{"formula": "CaGd2O4", "sg": "Cmcm", "xc": "r2SCAN", "quadrupole coupling size (Gd) [MHz]": 387, "highest NQR line (Gd) [MHz]": 209}
{"formula": "HgBe2In2I6", "sg": "P-1, #2", "xc": "r²SCAN+rVV10", "quadrupole coupling size (In) [MHz]": 182, "highest NQR line (In) [MHz]": 30.0}
{"formula": "RbBa(CO3)F", "sg": "P-6m2, #187", "xc": "r2SCAN", "quadrupole coupling size (Ba) [MHz]": 1.05, "highest NQR line (Ba) [MHz]": 0.527, "field gradient Vzz (C) [×10²¹ V/m²]": 3.17, "field gradient's asymmetry (C)": 0.00, "field gradient Vzz (O) [×10²¹ V/m²]": -11.6, "field gradient's asymmetry (O)": 0.98}
{"formula": "BaReO4Cl", "sg": "Pmn21", "xc": "r2SCAN", "quadrupole coupling size (Re) [MHz]": 736, "highest NQR line (Re) [MHz]": 218, "field gradient Vzz (Cl) [×10²¹ V/m²]": -0.66, "field gradient's asymmetry (Cl)": 0.46, "quadrupole coupling size (Cl) [MHz]": 1.31, "highest NQR line (Cl) [MHz]": 0.680}
{"formula": "Y6GaSb2", "sg": "P-62m, #189", "xc": "r²SCAN+rVV10", "quadrupole coupling size (Sb) [MHz]": 5.40, "highest NQR line (Sb) [MHz]": 1.62}
{"formula": "Ba2CaAg2", "sg": "P4/mbm, #127", "xc": "r2SCAN", "quadrupole coupling size (Ca) [MHz]": 0.432, "highest NQR line (Ca) [MHz]": 0.093, "field gradient Vzz (Ag) [×10²¹ V/m²]": 5.04, "field gradient's asymmetry (Ag)": 0.04}
{"formula": "Nb3V3Pt2", "sg": "R32, #155", "xc": "r2SCAN", "quadrupole coupling size (V) [MHz]": 1.99, "highest NQR line (V) [MHz]": 0.425}
{"formula": "LaNb2Co9", "sg": "R-3m, #166", "xc": "r2SCAN", "quadrupole coupling size (Nb) [MHz]": 51.4, "highest NQR line (Nb) [MHz]": 8.57}
{"formula": "RbGeIBr2", "sg": "P2_1/m, #11", "xc": "r²SCAN+rVV10", "quadrupole coupling size (Ge) [MHz]": 36.6, "highest NQR line (Ge) [MHz]": 6.10, "field gradient Vzz (I) [×10²¹ V/m²]": 48.9, "field gradient's asymmetry (I)": 0.08, "quadrupole coupling size (I) [MHz]": 813, "highest NQR line (I) [MHz]": 244}
{"formula": "Y4Co2InGe4", "sg": "C2/m, #12", "xc": "r2SCAN", "quadrupole coupling size (In) [MHz]": 181, "highest NQR line (In) [MHz]": 29.6}
{"formula": "LaTaSn", "sg": "P4/nmm, #129", "xc": "r2SCAN", "quadrupole coupling size (Ta) [MHz]": 514, "highest NQR line (Ta) [MHz]": 110, "field gradient Vzz (Sn) [×10²¹ V/m²]": -0.83, "field gradient's asymmetry (Sn)": 0.00}
{"formula": "Mg8PdGa2", "sg": "C2/m, #12", "xc": "r2SCAN", "quadrupole coupling size (Ga) [MHz]": 12.5, "highest NQR line (Ga) [MHz]": 6.74}